First-principles data

[DFT-r2SCAN] 4H-SiC, interstitial Hf (Hfᵢ) diffusion, path: the lowest for long-range travel within one plane, charge +4 (remark: not checked against measurements): activation energy for migration = 2.38 eV
[DFT-PBEsol] zinc-blende GaP [F-43m], Al migration by the interstitial mechanism, path: the lowest for long-range travel, charge +1 (remark: not checked against measurements): activation energy for migration = 1.26 eV
[PBEsol on r2SCAN geometries] NiSi [Pnma], Si vacancy (V_Si) diffusion, self-diffusion, axes b < a < c (remark: not checked against measurements; activation energies built on it missed their lab check): migration energy along [010] = 1.57 eV, upper bound on the barrier to 3D long-range migration, Em = 1.64 eV
[DFT-r2SCAN] V_Si on the Pd/Si-terminated (112̄1) surface of Fe₂P-type Pd₂Si, top atoms shifted to the lowest form found in the cut's own cell (remark: this method missed its lab check on pure metals' adatoms; a lower path may exist; may depend on the cell's size; the crystal distorts easily, so it may depend on the cell): migration energy along [112̄] = 2.23 eV, ΔEf + ΔEm for diffusive transport along [112̄], stoichiometric crystal at 300 °C = 3.10 eV
[DFT-PBEsol] MgO, interstitial H (Hᵢ) diffusion, path: the lowest for long-range travel, charge +1 (remark: not checked against measurements): activation energy for migration = 0.22 eV
[DFT-PBEsol] W, migration of the Co_W–V_W pair, path: the lowest for long-range travel: activation energy for migration = 1.57 eV
[RPBE on r2SCAN geometries] Mo [Im3̄m], vacancy-mediated Na diffusion, on Mo's site, paired with a vacancy of Mo (remark: not checked against measurements): migration energy for three-dimensional diffusion = 1.26 eV, peak energy of the highest impurity–vacancy exchange step, measured from the most strongly bound impurity–vacancy pair = 0.28 eV, vacancy–solute binding energy, positive for attraction = 0.33 eV
[DFT-PBEsol] diffusion of the Ni self-interstitial along the Σ5 (310)[001] symmetric tilt grain boundary in fluorite NiSi2 (remark: not checked against measurements; the defect's lowest form includes an antisite, and might come apart; a path might leave an antisite behind): migration energy along [001] = 1.25 eV, lowest activation energy for migration along the boundary minus that in the bulk = -0.34 eV, migration barrier in the easiest direction minus the bulk's, plus the segregation energy = -1.90 eV
[DFT-PBEsol] bixbyite In₂O₃, interstitial Ga (Gaᵢ) diffusion, path: the lowest for long-range travel, charge +3 (remark: not checked against measurements): activation energy for migration = 0.94 eV
[RPBE on r2SCAN geometries] Re [P6₃/mmc], vacancy-mediated Si diffusion, on Re's site, paired with a vacancy of Re (remark: not checked against measurements): migration energy for three-dimensional diffusion = 1.46 eV, peak energy of the highest impurity–vacancy exchange step, measured from the most strongly bound impurity–vacancy pair = 0.88 eV, vacancy–solute binding energy, positive for attraction = 0.30 eV
[DFT-r2SCAN] Al₃Zr₄ [P6/mmm], Zr_Al–V_Al defect complex (remark: this method missed its lab check on diffusion in compounds; uses lower magnetic states in which it wasn't relaxed): Em in the basal plane = 2.16 eV, sum of defect formation energy and basal-plane migration barrier, stoichiometric crystal at 300 °C = 4.93 eV, diffusion barrier within the basal plane with the lowest metastable state along the pathway as the energy zero = 1.29 eV
[DFT-r2SCAN] TiSi2 [Fddd], Ru migration by the interstitial mechanism, axes a < b < c (remark: not checked against measurements): migration energy along [110] = 0.40 eV, migration energy for three-dimensional diffusion = 0.53 eV, formation energy of the highest transition state for Ru migration, referenced to bulk Ru = 2.66 eV
[DFT-PBEsol] single silicon atom adsorbed on the Rh/Si-terminated (101) face of RhSi in the MnP structure, top atoms shifted to the lowest form found in the cut's own cell (remark: the same calculation in r2SCAN missed its lab check on pure metals' adatoms; a lower path may exist): barrier height for migration crosswise to [010] = 0.87 eV, diffusion activation energy Q = E_f + Em across [010], stoichiometric crystal at 300 °C = 1.88 eV
[RPBE] isolated Al adatom on P21/m-phase AuAl(101̄) with Al/Au termination, ideal cut, lowest-energy termination, cell with β = 92° (remark: the same calculation in r2SCAN missed its lab check on pure metals' adatoms; a lower path may exist; may depend on the cell's size; this ideal face wouldn't be stable in equilibrium): barrier height for migration crosswise to [010] = 0.93 eV
[DFT-r2SCAN] CaSi [Cmcm], interstitial Si (remark: this method missed its lab check on diffusion in compounds; a lower path may exist; uses lower magnetic states in which it wasn't relaxed): Em (∥ a) = 0.61 eV, Qa (E_f + Em), stoichiometric crystal at 300 °C = 3.17 eV, migration barrier along b = 0.77 eV, activation energy for diffusion along b (formation + migration), stoichiometric crystal at 300 °C = 3.34 eV, c-axis migration barrier = 0.38 eV, Ea of diffusion along [001], formation energy included, stoichiometric material at 300 °C = 2.94 eV
[DFT-r2SCAN] Al monovacancy on the mixed Al–Sc termination of L1_2-ordered Al₃Sc(211), ideal cut, lowest-energy termination (remark: this method missed its lab check on pure metals' adatoms; uses lower magnetic states in which it wasn't relaxed): migration energy along [011̄] = 1.19 eV, ΔEf + ΔEm for diffusive transport along [011̄], stoichiometric crystal at 300 °C = 1.91 eV
[DFT-r2SCAN] alpha-Al₂O₃ [R3̄c], interstitial K (Kᵢ) diffusion, path: the lowest for long-range travel within one plane, charge +1 (remark: not checked against measurements): activation energy for migration = 2.78 eV
[DFT-r2SCAN] diffusion of the Si vacancy along the coincidence interface of tetragonal MoSi2(110) with Ti(0001), matched at 4:9 surface cells, rotated by 0.1°, Ti strained by 2.8% and 2.5% (remark: this method missed its lab check; an idealized interface): migration energy along [1̄11] = 2.12 eV, Ea for in-plane migration perpendicular to [1̄11] = 2.12 eV, lowest activation energy for migration along the boundary minus that in the bulk = 1.54 eV, migration barrier in the easiest direction minus the bulk's, plus the segregation energy = -0.23 eV
[DFT-PBEsol] diffusion of the Al vacancy along the coincidence interface of Al3Sc(111) with N-terminated TiN(111), matched at 1:4 surface cells, rotated by 0°, TiN strained by -3.4% and -3.4% (remark: the same calculation in r2SCAN missed its lab check; an idealized interface): migration energy along [101̄] = 1.28 eV, migration energy along [1̄21̄] = 1.28 eV, lowest activation energy for migration along the boundary minus that in the bulk = 0.29 eV, migration barrier in the easiest direction minus the bulk's, plus the segregation energy = 0.00 eV
[RPBE on r2SCAN geometries] Nb [Im3̄m], vacancy-mediated Ti diffusion, on Nb's site, paired with a vacancy of Nb (remark: not checked against measurements): migration energy for three-dimensional diffusion = 0.56 eV, peak energy of the highest impurity–vacancy exchange step, measured from the most strongly bound impurity–vacancy pair = 0.47 eV, vacancy–solute binding energy, positive for attraction = 0.13 eV
[DFT-r2SCAN] o-HfO₂ [Pca2₁], interstitial Be (Beᵢ) diffusion, path: the lowest for long-range travel along one line, charge +2 (remark: not checked against measurements): activation energy for migration = 0.87 eV, migration volume ΔVm = ∂Em/∂P = -0.3 Å^3, strain derivative of the migration barrier for biaxial strain in the (001) plane (tensile positive) = 12 meV/%, dE_m/dε (uniaxial stress ∥ [100], tensile ε > 0) = 16 meV/%
[RPBE] ScSi [Cmcm], Si monovacancy (remark: the same calculation in r2SCAN missed its lab check on diffusion in compounds; a lower path may exist): Em (∥ a) = 3.65 eV, Qa (E_f + Em), stoichiometric crystal at 300 °C = 5.59 eV, migration barrier along b = 3.75 eV, activation energy for diffusion along b (formation + migration), stoichiometric crystal at 300 °C = 5.69 eV
[DFT-HSE06] anatase TiO₂, migration of the C_O–V_O pair, path: the lowest for long-range travel along one line, charge 0 (remark: not checked against measurements): activation energy for migration = 2.09 eV
[optB86b-vdW on r2SCAN geometries] TiN [Fm3̄m], vacancy-mediated Mo diffusion, on Ti's site, paired with a vacancy of Ti (remark: not checked against measurements; activation energies built on it missed their lab check): migration energy for three-dimensional diffusion = 4.26 eV, peak energy of the highest impurity–vacancy exchange step, measured from the most strongly bound impurity–vacancy pair = 4.26 eV